Stillinger-Weber (force field) predicts that ordered Cd0.6Hg0.4S (R3m) (ε_[0001] = -1%, uniaxial) has a minimum optical phonon frequency ω_min at the Γ point (imaginary modes negative) of 40.71 cm-1.